KSbI4 [#12] by HSE06+D3 → calculated VBM–CBM gap 2.1 eV
Sr3Ru2O7 [I4/mmm], -2.4% biaxial strain in the (001) plane by DFT-r2SCAN → calculated VBM–CBM gap 0.0 eV
C10H10Br4N2Pt [#12], cell parameters taken from C10H10Cl4N2Pt by HSE06+D3(BJ) → calculated VBM–CBM gap 1.9 eV
VCo3 [Pm-3m], +2.4% biaxial strain in the (001) plane by DFT-r2SCAN → calculated VBM–CBM gap 0.0 eV
Ba3OS2 [#164], P3m1 ordering, 33% unlike pairs by DFT-HSE06 → calculated VBM–CBM gap 3.1 eV
PbFBr [Cmcm], started as P21/m by r²SCAN+rVV10 → calculated VBM–CBM gap 3.3 eV
intermetallic Nb3Ga4 [#71] by WC → calculated VBM–CBM gap 0.0 eV
intermetallic NiAgCu2 [#10], ε_biax = +2% in the (100) plane, all other strains zero by DFT-HSE06 → calculated VBM–CBM gap 0.0 eV
rhombohedral BiAlO3 by PBEsol+D3 → calculated VBM–CBM gap 2.9 eV
VFeAs2 [Pmc21], spins 90° spiral by DFT-PBEsol → calculated VBM–CBM gap 0.0 eV
LaAlTeSe [#6], -1.5% uniaxial strain parallel to [010] by DFT-HSE06 → calculated VBM–CBM gap 0.6 eV
C8H7Cl4N2O2 [#11], at 4.5 gigapascals by HSE06+D3(BJ) → calculated VBM–CBM gap 0.0 eV
YMnCuP2 (yttrium manganese copper phosphide) [#119] by WC (remark: not the ground state) → calculated VBM–CBM gap 0.0 eV
Pt3S2Te2Se2, 2D slab, ε_biax = +1% in plane by PBE0@PBE → calculated VBM–CBM gap 2.0 eV
In4Sb3Se [#25] by DFT-r2SCAN → calculated VBM–CBM gap 0.0 eV
CoAuCu3In [P3m1] by HSEsol → calculated VBM–CBM gap 0.0 eV